{"compound": "RhPtGe", "space_group": "F-43m", "method": "PBEsol", "remark": "without LO-TO splitting", "highest zone-center phonon [cm-1]": 248}
{"compound": "Ga2SnTe", "space_group": "I-42d", "method": "r2SCAN", "formation energy [eV/atom]": -0.19}
{"compound": "strontium peroxide", "space_group": "Cmcm", "system": "+2.25% [001] uniaxial strain", "method": "r2SCAN+D3(BJ)", "energy relative to the unstrained cell [meV/atom]": 4.076, "uniaxial stress, positive in tension [GPa]": 3.280}
{"compound": "silver(II) sulfate", "space_group": "P-1", "system": "+1.5% (010) biaxial strain", "method": "r2SCAN", "volume [Å³/atom]": 13.9}